gaseous GaMe(vinyl)⁻, anion of: methyl(vinyl)gallium by ωB97M-V//ωB97X-D3(BJ) → ground-state 2S + 1 value 1
layered hexagonal AlN, held flat, with Si substituted on 18.8% of cation sites and 6.25% of cation sites left vacant for charge compensation, fully relaxed Al36Si9N48 supercell, one special quasi-random structure by r²SCAN+rVV10 (remark: not checked against measurements) → a 3.237 angstrom, unit-cell edge c 4.160 angstrom
O vacancy at the 180° domain boundary on the (010) plane in polar Pca2₁ HfO2, wall without tetragonal-mode reversal or polar-layer shift, one q = +2 defect per 106 Å² of wall, located at (0.25, 0.75, 0.25) in the non-polar parent cell, 3-fold O site by r²SCAN on r²SCAN+rVV10 geometries (remark: not checked against measurements; uncorrected for its images' field, which can attract the wall) → magnitude of the defect energy difference between the two domains 0.013 eV
SiO2/Si0.75Ge0.25(110) system with the in-plane lattice parameter fixed to that of Si, Si atom (bonded to 4 O at 1.57 to 1.81 Å; 0.0 Å from the defect's centre; 4.0 Å into the amorphous SiO2 from the interface) at a Si dangling bond (backed by three O) (charge +1; 4.0 Å into the amorphous SiO2 from the interface) in a stack by HSE06 ΔSCF (remark: atoms' shifts narrowly missed their lab check; one small model of the interface; atoms move off their sites; the frozen core made Si's shifts 12% too large in test molecules) → EB(Si 2p, with defect) − EB(Si 2p, same atom without defect) 2.10 eV
Ta(CH3O)3(NH2)(ads) → Ta(CH3O)3(NH)(ads) + H(ads) on ε-TaN(10-11) (N termination) by rev-vdW-DF2 (remark: this method missed its lab check; a stray imaginary mode, so a lower structure may lie near) → Ea from the adsorbed reactant 1.06 eV
Li + Xe system (two neutral atoms in free space), pair energy minus the sum of the isolated-atom energies, lowest state found by scalar-relativistic PBE0 (remark: not checked against measurements) → interaction potential at an internuclear distance of 0.8 Å 97.61 eV, interaction potential at an internuclear distance of 0.9 Å 66.22 eV, interaction potential at an internuclear distance of 1 Å 46.62 eV, interaction potential at an internuclear distance of 1.1 Å 33.57 eV, interaction potential at an internuclear distance of 1.2 Å 24.36 eV, interaction potential at an internuclear distance of 1.3 Å 17.65 eV
diamond cubic silicon (space group Fd-3m), interstitial fluorine next to substitutional arsenic, charge +1, spin 1/2, about Cs symmetry, nucleus: Si with 1 F at 1.84 Å, 2 Si at 2.32 Å and 1 As at 2.40 Å, with the most spin by HSE06 (remark: this charge is never the stable one; probably depends on the cell's size; the isotropic part lacks core polarization) → ²⁹Si principal hyperfine coupling constant (smallest in magnitude) -138 MHz, ²⁹Si A-tensor principal component of second-largest magnitude -138 MHz, silicon-29 hyperfine interaction along the principal axis of strongest coupling -213 MHz
bare Ru(0001), reaction AlMe3 → AlCH3* + CH3* + CH3* (in which further bonds part too; AlMe3 = trimethylaluminium), 1.01 nm² cell by optB88-vdW//r²SCAN+rVV10 (remark: not checked against measurements; other bonds change too) → reaction energy from the separated reactants to the adsorbed products, with the surface annealed -2.66 eV
the reaction NbH3Cp2(g) + 4 SiH4(g) → NbSi2(s) + 2 cyclo[CH(SiH3)CHCHCHCH](g) + 13/2 H2(g) by CCSD(T) with measured sublimation enthalpies and rev-vdW-DF2's formation energy of the solid → 298 K reaction enthalpy -1.09 eV
the reaction SiCl2CH3* → SiClCH3* + Cl* on Si-terminated PtSi(011) (axes b < a < c) by harmonic transition-state theory on RPBE//rev-vdW-DF2 → decadic logarithm of the forward rate coefficient in s⁻¹ at 200 °C 5.0, decadic logarithm of the forward rate coefficient in s⁻¹ at 300 °C 6.3, decadic logarithm of the forward rate coefficient in s⁻¹ at 400 °C 7.3, log10(k_rev/s⁻¹) at 300 °C, per site at unit coverages 5.8
B4 zinc oxide, substitutional copper impurity at the zinc site by r²SCAN with HSE06 band edges (remark: less sure for a partly filled d or f shell; a charge may not be stable; the host's gap may be too narrow; this method missed its lab check) → E(−1/0) - E_VBM 2.53 eV, E_CBM - E(−1/0) 0.01 eV [experiment: ZnO (P63mc): defect level below the conduction band 0.17 eV (for Cu, acceptor, approximate), defect level below the conduction band 0.2 eV (for Cu, acceptor, 0/- level, Cu on Zn site, approximate)]
the reaction RhH(PF3)4(g) + 2 O2(g) → Rh(s) + 4 POF3(g) + 1/2 H2(g) by ωB97M-V with measured sublimation enthalpies (remark: this method missed its lab check) → 298 K reaction enthalpy -10.06 eV
reaction Al(Me-amd)Cl2* → AlCl2* + Me-amd* on Al-terminated θ-CuAl2(001), Me-amd: N,N'-dimethylacetamidinate by r²SCAN+rVV10//rev-vdW-DF2 (remark: the same calculation in rev-vdW-DF2 missed its lab check) → Ea from the adsorbed reactant 0.65 eV, ETS − E(gas-phase reactant) -1.35 eV
a-Ta2O5 slab with 4.7 surface OH per nm², reaction C5H13O2Si* + H2 → C5H14O2Si + H* at a full inhibitor layer of trimethoxy(propyl)silane (bound by Si(nPr)(OMe)3 + H* → SiC5H13O2* + CH4O; 1.6 per nm²), supercell area 1.27 nm², p_gas = 10 Pa by transition-state theory on rev-vdW-DF2//r²SCAN+rVV10 (remark: r2SCAN+rVV10 missed its lab check on layers' densities and losses; one patch of a glass that a learned potential made; the loss may only thin the layer; the slab has a lower form) → log₁₀ of the net reaction rate per surface site (s⁻¹) at 150 °C, side reactions ignored -24.4, log₁₀ of the net reaction rate per surface site (s⁻¹) at 250 °C, side reactions ignored -19.2, log₁₀ of the net reaction rate per surface site (s⁻¹) at 350 °C, side reactions ignored -15.7, log₁₀ of the net reaction rate per surface site (s⁻¹) at 450 °C, side reactions ignored -13.2
gaseous ZnEt(NMe2), name: (dimethylamido)(ethyl)zinc by r²SCAN-D4//ωB97X-D3(BJ) (remark: not checked against measurements; a structure keeps a stray imaginary mode) → adiabatic IP 7.08 eV
SnCl4 adsorbed on the clean Mo(110) surface, coverage 0.89 per nm², reacted: split into Sn (on Mo) and 4 × Cl (on Mo), 4 Sn-Cl bonds opened by rev-vdW-DF2 (remark: the same calculation in r2SCAN+rVV10 missed its lab check) → adsorption energy of the reacted state relative to the gas-phase molecule (negative if exothermic) -8.36 eV
MoSe2 (4 layers, AbA CaC AbA BcB polytype), stacking notation starts at the bottom, capitals mark anions by r²SCAN+rVV10 → vdW gap d_vdW between layers 1 and 2 from the bottom (atomic plane to atomic plane) 3.253 angstrom, vdW gap d_vdW between layers 2 and 3 from the bottom (atomic plane to atomic plane) 3.246 angstrom, vdW gap d_vdW between layers 3 and 4 from the bottom (atomic plane to atomic plane) 3.254 angstrom
In on As's site near the interface of Al2O3 on In-terminated InAs(001), 5.1 Å into the InAs from interface 1, the upper cation-terminated (001) face of InAs against Al2O3, at a site bonded to 4 In by r2SCAN (remark: one site in one model; shallow levels aren't counted; a stable charge may be missing) → thermodynamically stable charge state for all Fermi levels in the InAs gap 0.00 e
oxygen vacancy (V_O) close to the interface between amorphous HfO2 and amorphous SiO2, 0.8 Å into the amorphous SiO2 from interface 1, total charge 0, reaction: the O vacancy + H2 → 2 H on its cations by HISS (remark: one path at one site in one model; the bonds that change differ from those named; may include a change elsewhere in the stack; not checked against measurements) → activation energy of the forward reaction 2.86 eV, back-reaction barrier, Eb,rev 1.99 eV, EFS − EIS 0.87 eV
carbon substituting for nitrogen at the 180-degree domain wall on (21-30) in wurtzite AlN, IDB* wall with one kink per 2.5 unit cells, moving by kink propagation, q = -1, wall area per defect 123 Å² by r²SCAN+rVV10 (remark: not checked against measurements; uncorrected for its images' field, which can attract the wall) → defect–domain-wall binding energy (positive = attractive) 0.016 eV, magnitude of the defect energy difference between the two domains 0.000 eV
clean TiN(100) surface, bis(ethylcyclopentadienyl)ruthenium adsorbed on a full inhibitor layer of butanethiol (bound by BuSH → C4H9S* + ½ H2; 5.6 per nm²), less one molecule per cell,, supercell area 1.78 nm², p_gas = 10 Pa by transition-state theory on r²SCAN+rVV10 (remark: not checked against measurements; the reference layer relaxed to a lower form; with estimated vibrations) → log10 θeq of the intact molecule at 250 °C, neglecting reactions -9.2
gas-phase dissociative electron attachment e⁻ + RhMe3 → RhMe2⁻ + CH3 by PBE0-D3(BJ)//ωB97X-D3(BJ) (remark: not checked against measurements) → reaction threshold energy from thermochemistry at 0 K 1.56 eV
gas-phase dissociative ionization e⁻ + ZrCp2Me → ZrCpMe + Cp⁺ + 2 e⁻ by B2GP-PLYP-D3(BJ)//ωB97X-D3(BJ) (remark: not checked against measurements) → reaction threshold energy from thermochemistry at 0 K 13.07 eV
reaction Co(iPr-dad)2(g) + SiCl4(g) → CoSi(s) + 4 CH3CHCH2(g) + 4 HCN(g) + 4 HCl(g), iPr-dad: 1,4-diisopropyl-1,4-diazabutadiene by optB88-vdW//rev-vdW-DF2 (remark: this method missed its lab check, putting depositions too far uphill) → reaction energy (electronic) 10.07 eV, Gibbs reaction energy at 200 °C, all gases at 1 bar each 1.16 eV, Gibbs reaction energy at 300 °C, all gases at 1 bar each -0.48 eV, Gibbs reaction energy at 400 °C, all gases at 1 bar each -2.11 eV
Zn11Y3 (space group Immm), r²SCAN geometry, a < b < c setting by PBEsol + Boltzmann transport with a constant mean free path (remark: not checked against measurements) → relative resistivity change in a transverse magnetic field (orbital effect, averaged over three axes, B times mean free path of 100 T nm) 3.9 %, relative resistivity change in a transverse magnetic field (orbital effect, averaged over three axes, B times mean free path of 1000 T nm) 86 %, orbital contribution to the longitudinal magnetoresistance at Bλ = 100 T nm, averaged over x, y and z 1.7 %, orbital contribution to the longitudinal magnetoresistance at Bλ = 1000 T nm, averaged over x, y and z 29 %
amorphous In-Ga-Zn-O (In:Ga:Zn = 1:3:6), Ga atom (with a share of the trapped electrons; neighbours O at 1.84, 1.85 and 2.02 Å; nearest metal Ga at 2.51 Å; 1.67 Å from the defect) at an O vacancy (charge 0; the missing O was bonded to 1 In, 2 Ga and 1 Zn; nearest metals Ga at 1.7 Å, Ga at 1.7 Å, Zn at 1.8 Å, In at 2.7 Å and Ga at 3.2 Å) by r2SCAN (remark: a learned potential made the glass) → Δns in the atomic sphere relative to the same atom without the defect 0.06
an isolated pair of neutral Zn and Zr atoms, lowest electronic state found, relative to the separate atoms by scalar-relativistic PBE0 (remark: not checked against measurements) → interaction potential at an internuclear distance of 0.3 Å 7739.3 eV, interaction potential at an internuclear distance of 0.35 Å 5198.6 eV, interaction potential at an internuclear distance of 0.4 Å 3620.8 eV, interaction potential at an internuclear distance of 0.45 Å 2575.9 eV, interaction potential at an internuclear distance of 0.5 Å 1888.4 eV, interaction potential at an internuclear distance of 0.6 Å 1045.4 eV
[In(C3H6NO2)(H2O)4]2+ in water, octahedral, singlet, ligand bound by 1 amine N and 1 carboxyl O; ligand, in any protonation state: L-alaninate by B3LYP-D4/C-PCM with no outer waters → In–O(carboxyl) distance 2.143 angstrom, distance from the In center to the coordinated amine nitrogen 2.229 angstrom, shortest indium–water bond length 2.210 angstrom, longest In–O(H2O) bond 2.239 angstrom
IGZO (space group P2/m), oxygen vacancy next to a gallium-on-zinc antisite defect, ordered-cation model, O site with local environment In×3, Zn×1, mean 2.12 Å, N↑ − N↓ equivalent to 0 μB at q = +3 and 1 μB at q = +2 by r2SCAN (remark: one charge is never the lowest (negative U); the pair isn't bound at some charges; such energies were too low in their lab check) → vertical optical transition energy for electron ionization at q = +2 1.24 eV, photon energy of vertical emission on hole capture at charge +2, if radiative 0.55 eV
TiF2(OH)3(H2O)⁻ (aq), distorted octahedron, spin multiplicity 1 by ωB97M-V/SMD//B3LYP-D4 with no outer waters → E(HOMO) -10.556 eV, orbital energy of the possibly diffuse LUMO 0.734 eV, solvation energy from a continuum solvent model -322.2 kJ/mol, magnitude of the dipole moment with the center of mass as origin 8.08 D
W (space group Pm-3n), Co migration by the interstitial mechanism by RPBE on r²SCAN geometries (remark: not checked against measurements; activation energies built on it missed their lab check) → 3D migration barrier 0.55 eV
indium gallium oxide (amorphous, 1 In per 2 Ga), In atom (neighbours O at 2.12, 2.16, 2.17, 2.20, 2.21 and 2.23 Å; nearest metal Ga at 2.91 Å; 4.23 Å from the defect) at an O vacancy (charge +1; the missing O was bonded to 1 In and 2 Ga; nearest metals Ga at 1.8 Å, Ga at 2.0 Å, In at 2.3 Å, In at 3.3 Å and Ga at 3.5 Å) by HSE06 on r²SCAN geometries (remark: a learned potential made the glass; it may ionize in a larger cell; this form is never the stable one in HSE06) → s-orbital spin population in the atom's PAW sphere 0.005 electrons, on-site p spin magnetisation within the PAW radius 0.001 electrons, spin-up minus spin-down d occupation in the atom's PAW sphere 0.001 electrons